First-principles data

At the ωB97M-V/SMD//B3LYP-D4 level, the first transition state in the aqueous cleavage of the Si-H bond of SiH(GeH3)(OH)-H (a cluster model of SiGe) by HF (3 further explicit waters, etchant at 1 mol/L, associative path; at this point: Si-F forms and 2 H transfers) shows a Wiberg bond order (WBO) of the silicon–hydrogen bond to the leaving group of 0.90, an IAO charge on the central Si atom of 0.93 e, an IAO charge on the leaving H of -0.19 e and a Wiberg bond index (WBI) for the incipient Si–F bond of 0.31.

At the ωB97M-V/SMD//B3LYP-D4 level, the second transition state in the aqueous cleavage of the Si-H bond of Si(OH)3-H by HF with H3O⁺ (3 further explicit waters, etchant at 1 mol/L, its parts already together, associative path; at this point: Si-H breaks and H transfer) shows a Wiberg bond order (WBO) of the silicon–hydrogen bond to the leaving group of 0.35, an IAO charge on the central Si atom of 1.86 e and an IAO charge on the leaving H of -0.24 e.